intralayer N interstitial in free-standing monolayer 2H-MoSe2 | rev-vdW-DF2 | favored charge state with the Fermi energy at the gap centre: 0.00 e
SiCl3F on the Si-terminated C49-TiSi2(021) surface (a < c < b) | rev-vdW-DF2 | F–Si bond distance in the adsorbate: 1.59 Å | Si–Cl bond distance in the adsorbate: 2.03 Å
layer of atomic F on the Si-terminated IrSi(011) surface, axes b < a < c, 10.2 F atoms/nm² | RPBE on rescaled rev-vdW-DF2 geometries (remark: the same calculation in rev-vdW-DF2 missed its lab check on pure metals; metastable, as a structure with another adatom moved lies lower) | mean adsorption energy per F atom (F taken from gaseous HF minus ½ H2, negative if exothermic): -0.67 eV
aqueous [Ga(NO2)(H2O)5]²⁺, octahedral, singlet, ligand bound by 1 O; ligand, in any protonation state: nitrite | B3LYP-D4/C-PCM with no outer waters | r(Ga–O_lig): 1.951 Å | length of the shortest Ga–OH₂ bond: 2.002 Å | length of the longest gallium–water bond: 2.019 Å
LiIn [Fd-3m], r2SCAN structure | LAK (remark: the lattice has imaginary phonons at 295 K in one or more functionals) | G/A (ballistic) across (001): 0.172 ×10¹⁵ S/m² | G/A (ballistic) across (110): 0.173 ×10¹⁵ S/m² | G/A (ballistic) across (111): 0.170 ×10¹⁵ S/m²
pristine tungsten (110) substrate, O atom (in CO; bonded to C, and to W of the surface) of the adsorbed product of the step CoCp(CO)2 → Co(C5H5)(CO)* + CO*, adsorbate coverage of 0.88 per nm² | r2SCAN on r2SCAN+rVV10 geometries (remark: the product may have lower forms) | Q_Bader of O (ground state): -1.17 e | atoms-in-molecules (AIM) charge on O with the core vacancy present and its charge counted: -0.77 e | extra electrons in the adsorbate's Bader volumes with the core hole relative to the ground state (overestimate of charge transfer): 0.91
aqueous [CeF5(OH)]³⁻ ion, geometry: octahedral, multiplicity: 2 | B3LYP-D4/C-PCM with 12 explicit outer waters | average Ce–F bond length: 2.360 Å | average cerium–hydroxide bond distance: 2.417 Å | H-bond count with outer waters (solute as donor): 1 | total number of HBs accepted from the outer solvating waters: 12
hydrogenated a-SiC containing 42 atom % H (Si40C44H60 supercell), reaction Si-H + H2O → Si-OH + H2 of one molecule with one Si-H bond, at one typical bond of length 1.48 Å, where the Si under attack is bound to H at 1.48 Å and three C at 1.85, 1.87 and 1.89 Å, and the departing H to 1 Si | rev-vdW-DF2 on r2SCAN+rVV10 geometries (remark: the same calculation in r2SCAN+rVV10 missed its lab check on reaction energies; the glass is a bond-switching model) | E(reacted glass) + E(gas-phase by-product) − E(pristine glass) − E(gas-phase reactant): -0.79 eV
gaseous Cr(CO)3⁻, sextet, anion of: tricarbonylchromium | ωB97M-V//ωB97X-D3(BJ) (remark: the quartet is spin-contaminated, so the true gap may differ much; a ground state's spin is unsure) | E_el(quartet) − E_el(sextet): 0.13 eV
Au1 La1 [Pnma], r2SCAN-relaxed structure, b < c < a | r2SCAN + Boltzmann transport with a constant mean free path (remark: this method missed its lab check; a component's sign depends on the scattering that is assumed; the bands' parts of the mean Hall coefficient nearly cancel, so unequal scattering could change even its sign) | low-field ordinary Hall constant at 295 K for a field applied along the a direction (positive if hole-like): 2.72 ×10⁻¹⁰ m³/C | ordinary low-field Hall coefficient R_H for B ∥ b at 295 K (negative for electrons): 0.595 ×10⁻¹⁰ m³/C | ordinary Hall coefficient R_0 in the low-field limit (T = 295 K, H ∥ c, negative for electrons): -4.53 ×10⁻¹⁰ m³/C | ordinary ⟨R_H⟩ (295 K, B → 0, orientation average): -0.405 ×10⁻¹⁰ m³/C
the gas-phase dissociative ionization e⁻ + BCl3(NHMe2) → BCl3⁺ + HNMe2 + 2 e⁻ | r2SCAN-D4//ωB97X-D3(BJ) (remark: not checked against measurements) | reaction threshold energy from thermochemistry at 0 K: 12.43 eV
TiCl4 on GaN(10-10) with full OH coverage of the top Ga atoms and full H coverage of the top N atoms (one per atom), intact molecule, surface coverage 1.01 nm^-2 | r2SCAN+rVV10 | surface deformation energy: 0.70 eV | adsorbate deformation energy: 1.53 eV | interaction energy of the deformed adsorbate and surface: -4.03 eV | non-local van der Waals contribution to the adsorption energy: -0.50 eV | ZPE change on adsorption: 0.02 eV | top harmonic vibrational wavenumber of the adsorbate: 422 1/cm
Y2RhSi3 [P63/mmc], r2SCAN structure | r2SCAN + Boltzmann transport with a constant mean free path (remark: not checked against measurements) | Δρ_⊥/ρ_0 (orbital, averaged over three axes, Bλ = 100 T·nm): 4.7 % | Δρ_⊥/ρ_0 (orbital, averaged over three axes, Bλ = 1000 T·nm): 100 % | orbital LMR at B × MFP = 100 T nm (mean of three axes): 2.1 % | orbital LMR at B × MFP = 1000 T nm (mean of three axes): 24 %
cleavage of hydrogen from surface-bound CH3C(CH2)OH, with CH3C(CH)OH and H both staying adsorbed, on RuAl(100) terminated by aluminum | rev-vdW-DF2 | C-H separation at the saddle point for the dissociating bond: 1.40 Å | magnitude of the imaginary vibrational wavenumber at the saddle point, slab kept rigid: 1043 1/cm | transition-state net Bader charge of the adsorbate: -1.23 e | zero-point vibrational energy correction to the forward reaction barrier: -0.17 eV
Pt adatom on free-standing monolayer InSe | hybrid DFT (HSE06) (remark: a hybrid suits the metal reservoir poorly; not checked against measurements) | formation enthalpy of the neutral defect with respect to fcc Pt: 1.33 eV
acetylacetonate transfer from adsorbed Al(N(CH3)2)(acac) to the Al/Ni-terminated NiAl(110) surface leaving adsorbed Al(N(CH3)2), acac: acetylacetonate | harmonic transition-state theory on rev-vdW-DF2 (remark: this method missed its lab check on barriers) | log10 of the forward rate constant in s⁻¹ at 200 °C: -4.6 | log10 of the forward rate constant in s⁻¹ at 300 °C: -1.2 | log10 of the forward rate constant in s⁻¹ at 400 °C: 1.2 | lg(k_rev/s⁻¹) at 300 °C, site-normalised, unit coverages: 9.7
α-cristobalite SiO2(101) with 4.9 single silanols per nm², reaction Zn-O-H* + Hf(NMe2)4 → Zn-O-Hf(NMe2)3* + HNMe2 (next cycle's ligand exchange; following O-H* + ZnMe2 → O-ZnMe* + CH4 and then O-ZnMe* + H2O → O-Zn(OH)* + CH4; the grafted Zn is bonded to one O and one OH of the surface), 1.63 nm² cell | r2SCAN+rVV10 | zero-point correction to E_a from the adsorbed state: -0.12 eV | zero-point energy correction to the transition-state energy relative to the separated reactants: -0.06 eV | zero-point energy correction to the adsorption energy before reaction: 0.06 eV | ZPE contribution to the overall reaction energy, with reactants and products both at infinite separation: 0.03 eV
hydroxylated α-Al2O3(0001), with 15.3 bridging OH per nm², intact adsorbed BCl3, coverage 0.73 per nm² | r2SCAN on r2SCAN+rVV10 geometries (remark: a bond of the surface opens) | ΔE_vac relative to the adsorbate-free surface: 1.22 eV
a-InGaZnO4 at a low density of 5.24 g/cm³, Zn atom (bonded to 4 O at 1.95 to 2.03 Å), sample 6, generated by quenching, no defect introduced | DFT (r2SCAN) (remark: such values missed their lab check; a learned potential made the glass; the sign means little, as η is near 1) | C_Q (e²qQ/h) of ⁶⁷Zn: -13.9 MHz | electric field gradient asymmetry parameter: 0.96
monoclinic ZrO2, point defect C_O, charge -1, spin 1/2, on the O site with 4 Zr at a mean 2.21 Å, about C1 symmetry, nucleus: Zr with 6 O at 2.10 to 2.25 Å and 1 C at 2.24 Å, 2.24 Å from the atom with the most spin | r2SCAN on HSE06 geometries (remark: this charge is never the stable one; the isotropic part is numerically unsure by about 3 MHz; the isotropic part lacks core polarization; in a test radical the isotropic part was over 25% off the all-electron value) | ⁹¹Zr isotropic hyperfine coupling constant: 13.7 MHz
freestanding HfO2 membrane with (010) faces and 5 cation layers, derived from the polar oIII polymorph (Pca2_1), without surface passivation, polar axis along [001] | r2SCAN+rVV10 (remark: not checked against measurements; it may have no barrier to the lower form; only metastable) | mean cation–O bond length for 2-coordinate O on the lower-vacuum-level side: 2.03 Å | average Bader charge of O bonded to 2 cations at the surface with the lower vacuum level: -1.27 e | mean cation–O bond length for 3-coordinate O on the lower-vacuum-level side: 2.07 Å | average Bader charge of O bonded to 3 cations at the surface with the lower vacuum level: -1.30 e | mean cation–O bond length for 4-coordinate O on the lower-vacuum-level side: 2.24 Å | average Bader charge of O bonded to 4 cations at the surface with the lower vacuum level: -1.36 e
amorphous phase of In-Ga-Zn-O with 5:1:3 cation stoichiometry, O atom (bonded to 3 In and 1 Zn; 2.83 Å from the defect) at an O vacancy holding one H (charge +1; as H on metal; the missing O was bonded to 3 In and 1 Zn; nearest metals In at 2.0 Å, In at 2.2 Å, Zn at 2.2 Å, In at 2.7 Å and In at 3.5 Å) | LAK on r2SCAN geometries (remark: such values missed their lab check; a learned potential made the glass) | electric quadrupole coupling constant C_Q of the O-17 nucleus: -1.57 MHz
wurtzite AlN containing 16.7 at.% boron relative to total cations, film orientation (0001), -3% biaxial strain, single quasi-random Al40B8N48 supercell, mono-domain | r2SCAN+rVV10 (remark: this method missed its lab check; linear only in small strains; functionals disagree widely) | effective piezoelectric coefficient d33,f of a clamped film along the film normal: -1.03 pm/V
F occupying the oxygen site in amorphous 10:1:1 In-Ga-Zn oxide, n-type limit (E_F at the CBM), references ½F2 and ½O2 | HSE06 (relaxed in HSE06) (remark: a learned potential made the glass; not checked against measurements; some sites trap no further electrons) | std. dev. of formation energy over sites, q = +1: 0.25 eV